compound & symmetry & case & observed & theory & calculated band gap [eV] \\
\hline
PdSiS2Te & C2/m, no. 12 & at the lattice parameters of PdGeS2Te & - & r²SCAN+rVV10 & 1.27 \\
GaBAs2 & Pmc21, no. 26 & - & - & HSE06 & 0.81 \\
N-diniobium pentoxide & C2/m, no. 12 & +2% equibiaxial strain in (001) & unstrained Nb2O5 (phase not stated): band gap 3.48 eV & HISS & 3.63 \\
vanadium tungsten boride (VWB4) & Pmmm, no. 47 & ε_[100] = +2%, uniaxial & - & HISS+SOC & 0.00 \\
cesium silicofluoride & Fm-3m, no. 225 & - & - & HSE06 & 9.35 \\
H4SnNI3 & R3, no. 146 & - & - & HSE06 & 2.26 \\
lead tin mercury telluride (PbSn2HgTe4) & Cmmm, no. 65 & - & - & HSE06 & 0.00 \\
PtAg intermetallic & R-3m, no. 166 & +0.5% equibiaxial strain in (0001) & - & LDA & 0.00 \\